DFT results

We ran GGA-PBEsol on CsKGe2P2 in P3m1, No. 156 and found that its lowest optical phonon frequency at Γ (imaginary shown as negative) is 50.48 cm-1, its absorption edge at α = 10 μm⁻¹ is 1.766 eV, its R at 589 nm is 36.31 %, its optical constant n at 589 nm is 3.854, its optical extinction coefficient at a wavelength of 589 nm is 0.801 and its optical constant n at 193 nm is 1.258.